Calculated properties

At the DFT-LDA level, titanium(II) oxide [P-62m, #189] shows a N(E) within ~0.4 eV of E_F of 0.317 states/eV per atom.

At the DFT (PBEsol) level, GaInSe3 [Cc, #9] shows an electron effective mass m* of 0.11 m_0.

At the DFT (PBEsol) level, GaIn2Sc2N5 [C2/m, #12] (remark: without LO-TO splitting) shows a highest phonon wavenumber at q = 0 (without LO–TO splitting) of 599 1/cm.

At the r2SCAN-L level, TaWMo2N4 [P-3m1] (at 12 GPa) shows a N(E) within ~0.2 eV of E_F of 0.329 states/eV per atom.

According to HSE06 hybrid DFT, radium telluride [Fm-3m, #225] has a calculated smallest direct gap of 2.859 eV.

According to PBEsol+DMFT, Pt2CoFe3 [P4/mmm, #123] has a calculated energy band gap of 0.00 eV.

At the DFT (PBEsol) level, CuLi4NI2 [Immm, #71] shows a compression modulus of 33 GPa.

According to r2SCAN meta-GGA, Pb2AuNi [P-3m1, #164] (remark: without LO-TO splitting) has a highest phonon wavenumber at q = 0 (without LO–TO splitting) of 190 1/cm.

At the HISS level, Pd2In4MgSr [Immm, #71] shows a N(E) within ~0.2 eV of E_F of 0.325 states/eV per atom.

At the DFT (PBEsol) level, PbBeSSe [R3m, #160] shows a volume per atom of 24.2 Å^3/atom.

According to WC, RuRh3Au4 [C222] has a calculated energy band gap of 0.00 eV.

According to HSE06 hybrid DFT, CuNiRhHf [Pmmm, #47] (+1.6% equibiaxial strain in (001)) (remark: without LO-TO splitting) has a highest phonon wavenumber at q = 0 (without LO–TO splitting) of 237 1/cm.